First-principles data

r²SCAN gives Bi_Si in 4H-carborundum (substitutional site 2b, coordination number 4 with C ligands, mean bond length at the site 1.89 Å) (remark: this charge state isn't settled) a distance from the Bi atom to its nearest neighbour, C (charge 0) of 2.21 Å and a displacement of the Bi atom from the lattice site (charge 0) of 0.05 Å.